- zinc-blende SiC, Ni(i), neutral point defects, number density 1·10²⁰ cm⁻³: PBEsol (partly with r2SCAN force constants) + T-matrix and Boltzmann transport (remark: the same calculation in r2SCAN missed its lab check; may not be converged in the phonon mesh) thermal conductivity (lattice part, 200 K) 304 W m⁻¹ K⁻¹, thermal conductivity (lattice part, 400 K) 168 W m⁻¹ K⁻¹, thermal conductivity (lattice part, 600 K) 118 W m⁻¹ K⁻¹